First-principles data

| crystal | space group | system | functional | remark | net magnetic moment μ [Bohr magnetons per atom] |
|---|---|---|---|---|---|
| YHf2Co3 | P4/mmm | - | EV93 | doubtful | 0.35 |
| LaNiO4 | P-1 | - | MS-PBEl | - | 0.17 |
| TaNbVO6 | Cm | moments aligned ↑↑↓ | hybrid DFT (HSE06) | - | 0.11 |
| LaNiO6Cl | P312 | - | PBEsol+SOC | not the ground state | 0.22 |
| wurtz-kesterite Ag2FeSiS4 | - | parallel spins | DFT (r2SCAN) | - | 0.50 |
| Hf2ReMn3 | R-3m | - | vdW-DF-C09 | - | 0.51 |
| Sc4RhCo2Hg | R-3m | - | hybrid DFT (HSE06) | - | 0.34 |
| Sr3NiO4 | Pm-3m | with the lattice vectors of Sr3PbO4 | DFT (PBEsol) | - | 0.25 |